| formula | space group | system | theory | remark | result |
|---|---|---|---|---|---|
| m-HfO2 | - | Fe in an interstitial position (Fe(i)), total spin moment of 4 μB in the +2 charge state and 3 μB in the +1 charge state | HSE06 | - | mass-weighted displacement ΔQ between the charge states (+2/+1) 2.08 amu^½ Å; largest displacement of an atom between the charge states (+2/+1) 0.12 Å |
| In-Ga-Zn oxide (amorphous, 3:2:1 metal atomic ratio) | - | In atom (bonded to 5 O and 1 H; to 6 O without the defect; 1.97 Å from the defect) at an O vacancy holding one H (charge +1; as H on metal; the missing O was bonded to 2 In and 1 Ga; nearest metals In at 1.9 Å, In at 2.1 Å, Ga at 2.7 Å, Ga at 3.1 Å and Ga at 3.4 Å) | r2SCAN | such values missed their lab check, which had only other elements; a learned potential made the glass | quadrupole coupling C_Q of ¹¹⁵In 132 MHz; field-gradient asymmetry η 0.54 |
| Al | Fm-3m | interstitial P, most stable site, P next to 6 Al, host Al displaced off the lattice sites, P taken from P2 gas | r2SCAN+rVV10 on rescaled r2SCAN geometries | not checked against measurements | solution energy (without zero-point energy) 1.51 eV; solution energy (with zero-point energy from r2SCAN) 1.54 eV |
| (111) face of silicon with F at a coverage of 2.6 nm⁻² substituting for Cl in an original termination of one Cl per outermost atom | - | recoil ejection of SiF from the surface, SiF group with 3 Si–Si bonds to the solid and its Si at 2.06 Å below the outermost atom, launched as a whole with 7.731 eV along the outward normal, 1.15 nm² surface cell, T = 0 K, single trajectory | r2SCAN molecular dynamics | - | gain in potential energy (at 9.38 fs) 0.91 eV; gain in potential energy (at 19.9 fs) 2.80 eV; gain in potential energy (at 33.34 fs) 4.57 eV; gain in potential energy (at 49.5 fs) 5.19 eV; gain in potential energy (at 67.37 fs) 5.48 eV; gain in potential energy (at 86.85 fs) 6.22 eV |
| amorphous Ga-Zn oxide (Ga:Zn = 1:1) | - | Zn atom (bonded to 4 O; 3.96 Å from the defect) at an O vacancy holding one H (charge +1; as H on metal; the missing O was bonded to 1 Ga and 3 Zn; nearest metals Zn at 2.0 Å, Zn at 2.0 Å, Ga at 2.1 Å, Zn at 2.1 Å and Ga at 3.2 Å) | HSE06 on r2SCAN geometries | such values missed their lab check; a learned potential made the glass | quadrupole coupling C_Q of ⁶⁷Zn -17.6 MHz |
| wurtzite AlN | P63mc | Li on Al's site next to Sc on Al's site, charge 0, spin 1, about Cs symmetry, nucleus: Al with 4 N at 1.87 to 1.89 Å, 1.89 Å from the atom with the most spin, mean of 2 alike | PBEsol on HSE06 geometries | the isotropic part lacks core polarization | isotropic ²⁷Al hyperfine coupling a -9.84 MHz; axial ²⁷Al hyperfine coupling b (A∥ = a + 2b) 0.52 MHz |
| gaseous Cr(C6H6)(CO)2 | - | name: (benzene)dicarbonylchromium | B2GP-PLYP-D3(BJ)//ωB97X-D3(BJ) | not checked against measurements; a ground state's spin is unsure; spin-contaminated | vertical ionization energy 6.50 eV; adiabatic ionization energy 6.17 eV; vertical electron affinity 0.49 eV; adiabatic electron affinity 1.00 eV |
| HfSi(210) surface reaction SiF2* → SiF* + F* (Si-terminated slab, cell edges b < c < a) | - | - | harmonic transition-state theory on RPBE//rev-vdW-DF2 | - | log10 of the forward rate constant in s⁻¹ (200 °C) 10.5; log10 of the forward rate constant in s⁻¹ (300 °C) 10.9; log10 of the forward rate constant in s⁻¹ (400 °C) 11.2; log10 of the backward rate constant in s⁻¹ (300 °C, per site at unit coverages) 10.6; log10 of the reaction probability per collision from the gas (300 °C) 0.0 |
| low quartz (SiO2) | - | S–F complex (S(O)–F(i)), lowest-energy configuration for each charge state | HSE06 | not checked against measurements | change in formation energy at a hydrostatic volume change of -1.5% (charge -1, Fermi level at the valence band top) 131 meV; change in formation energy at a hydrostatic volume change of +1.5% (charge -1, Fermi level at the valence band top) -123 meV; change in formation energy at -2% biaxial strain in the (001) plane (charge -1, Fermi level at the valence band top) 344 meV; change in formation energy at -1% strain under uniaxial stress along [100] in the most favourable orientation (charge -1, Fermi level at the valence band top) 47 meV; change in formation energy at +1% strain under uniaxial stress along [100] in the most favourable orientation (charge -1, Fermi level at the valence band top) -122 meV |
| 4H-SiC | - | Mg–P complex (MgSi–PSi), 4H polytype, charge -1, on the Si site with 4 C at 1.88 to 1.89 Å, atom: C with 1 P at 1.73 Å, 2 Si at 1.85 to 1.86 Å and 1 Mg at 2.11 Å, 1.7 Å from the defect | HSE06 ΔSCF on r2SCAN geometries | such values missed their lab check | core-level C 1s binding-energy shift (relative to the same site in the perfect crystal) -0.78 eV; core-level C 1s binding-energy shift (relative to the mean over C's sites in the perfect crystal) -0.81 eV |
| β-Si3N4 (0001) facet functionalized with NH2 at 6.0/nm² and NH at 6.0/nm² | - | C atom (in C5H5Ni; bonded to H, 2 C and Ni; one of 2 alike) of the adsorbed product of the step N-H* + NiCp2 → N-Ni(C5H5)* + CpH, adsorption density 0.67 nm⁻² | PBEsol ΔSCF on r2SCAN+rVV10 geometries | not checked against measurements; the product may have lower forms | core-level C 1s binding-energy shift (relative to C bonded to 4 H in gaseous CH4) -3.28 eV |
| *CH3I → *CH3 + *I on Ni2Al3(10-11) (Al-terminated) | - | - | optB88-vdW//rev-vdW-DF2 | the same calculation in rev-vdW-DF2 missed its lab check | activation barrier from the adsorbed reactant 0.30 eV; energy of the transition state relative to the gas-phase reactant -0.41 eV |